Calculated properties

Li2BeF4 (Cmcm)
functional: r2SCAN+rVV10
density: 1.80 g/cm³
energy above competing phases: 61 meV/atom
cohesive energy: 4.82 eV/atom